{"compound": "nitrogen (N)", "space_group": "#194", "system": "at 0.5 GPa", "method": "PBEsol+D3(BJ)", "volume [Å³ per atom]": 18.7}
{"compound": "AlB3Sb3As", "space_group": "#8", "method": "optB86b-vdW", "density of states within about 0.4 eV of the Fermi level [states/eV per atom]": 0.066}
{"compound": "BeCdO2", "space_group": "#122", "system": "at 12 GPa", "method": "HSE", "theoretical band gap [eV]": 3.14}
{"compound": "Y4O4I3Br", "space_group": "#8", "method": "BEEF-vdW", "theoretical smallest direct gap [eV]": 3.463}
{"compound": "BaAuCu", "space_group": "#187", "method": "LDA (VWN)", "theoretical band gap [eV]": 0.00}
{"compound": "In2SeBrCl3", "space_group": "#42", "method": "r²SCAN", "energy of formation [eV per atom]": -0.63}
{"compound": "Cs6OS2", "space_group": "P-3m1", "method": "r²SCAN", "volume [Å³ per atom]": 36.7}
{"compound": "Zr2SSe2Te", "space_group": "#156", "method": "LDA", "volume [Å³ per atom]": 24.5}
{"compound": "MnAuGa", "space_group": "#194", "method": "PET-OMat-S (machine-learned potential)", "energy of formation [eV per atom]": -0.13}
{"compound": "Ta2PdSb3", "space_group": "#115", "system": "in the Zr2PdSb3 lattice", "method": "SCAN", "density of states within about 0.2 eV of the Fermi level [states/eV per atom]": 0.688}
{"compound": "Ba3SnTe4", "space_group": "Pm-3m", "method": "PET-OMAD-S (machine-learned potential)", "volume [Å³ per atom]": 39.5}
{"compound": "YCoP2", "space_group": "#119", "method": "optB88-vdW", "volume [Å³ per atom]": 16.7}
{"compound": "HfSn2GeO8", "space_group": "#35", "method": "r²SCAN", "volume [Å³ per atom]": 11.5}
{"compound": "BaAl2Te4", "space_group": "Cccm", "method": "MS-B86bl", "remark": "doubtful: it includes the strain energy of another functional's geometry", "energy of formation [eV per atom]": -0.96}
{"compound": "Sc2YAlN4", "space_group": "#99", "method": "r²SCAN", "remark": "doubtful: two programs disagree under PBEsol; without LO-TO splitting", "top optical phonon [cm⁻¹]": 778}
{"compound": "MgLu2Zn", "space_group": "#225", "method": "GGA-PBEsol", "density [g/cm³]": 8.223, "mean distance to the nearest neighbour [Å]": 3.066, "lattice constant a [Å]": 7.082, "mean distance from the Lu site to its 8 nearest neighbours [Å]": 3.066}
{"compound": "LuTiSn", "space_group": "#129", "method": "GGA-PBEsol", "density of states within about 0.2 eV of the Fermi level [states/eV per atom]": 0.909, "Drude plasma energy (mean over directions) [eV]": 2.546, "Drude plasma energy (in the basal plane) [eV]": 2.859, "Drude plasma energy (along c) [eV]": 1.758, "resistivity times mean free path, ρλ (mean over directions) [10⁻¹⁶ Ω m²]": 21.20, "resistivity times mean free path, ρλ (in the basal plane) [10⁻¹⁶ Ω m²]": 16.70}
{"compound": "Ta4Nb5", "space_group": "#164", "method": "MACE-MPA-0 (machine-learned potential)", "bulk modulus [GPa]": 174}
{"compound": "YMn2Ga2C", "space_group": "#123", "method": "HISS", "net moment [μB per atom]": 1.03}
{"compound": "Ge5Si", "space_group": "#119", "system": "-0.8% (001) biaxial strain", "method": "GGA-PBEsol", "energy relative to the unstrained cell [meV/atom]": 1.224, "mean in-plane stress, positive in tension [GPa]": -1.113}
{"compound": "D022 NbNi3", "method": "PBEsol+SOC", "density of states within about 0.4 eV of the Fermi level [states/eV per atom]": 0.529}
{"compound": "NaInSTe", "space_group": "Cc", "system": "on the lattice of NaGaSTe", "method": "r²SCAN", "mean distance to the nearest neighbour [Å]": 2.555, "mean distance from the In site to its 2 nearest neighbours [Å]": 2.436}
{"compound": "AgIn3As2Se2", "space_group": "P-4m2", "method": "r²SCAN", "volume [Å³ per atom]": 28.3}
{"compound": "In2GaSb3", "space_group": "#36", "method": "GGA-PBEsol", "remark": "without LO-TO splitting", "top optical phonon [cm⁻¹]": 206}